Compound & Symmetry & System & Theory & Remark & Result \\
\hline
CrNbP & No. 62 & (001) surface, 3.7 Å thick film & PBE+rVV10L & - & density of states within about 0.2 eV of the Fermi level 0.970 states/eV per atom; largest spin moment on one atom 0.427 μB \\
CdMg$_3$ & - & thin film exposing the (111) face, ~8 Å thick, outermost Cd replaced by Hg & GGA-PBEsol & doubtful & density of states within about 0.2 eV of the Fermi level 0.570 states/eV per atom \\
Si$_4$TiZr & No. 22 & (110) surface, 4.3 Å thick film & GGA-PBE & - & density of states within about 0.2 eV of the Fermi level 0.465 states/eV per atom \\
O$_4$TaTi & No. 65 & (010) surface, 10.2 Å thick film & GGA-PBE & - & density of states within about 0.2 eV of the Fermi level 0.431 states/eV per atom; spin polarisation near the Fermi level 77.96 %; largest spin moment on one atom 0.436 μB \\
SnSb & - & (100) film, about 9 Å thick, with Pb for the outermost Sn & LDA & - & density of states within about 0.2 eV of the Fermi level 0.404 states/eV per atom \\
Al$_2$NiPt & No. 139 & (100) surface, 8.3 Å thick film & LDA & - & density of states within about 0.2 eV of the Fermi level 0.356 states/eV per atom \\
CNTiV & No. 160 & (11-20) surface, 7.4 Å thick film & GGA-PBEsol & - & density of states within about 0.2 eV of the Fermi level 0.544 states/eV per atom \\
NiCuAl2 & P4/mmm & (110) surface, 4.1 Å film & GGA-PBE & - & density of states within about 0.2 eV of the Fermi level 0.376 states/eV per atom \\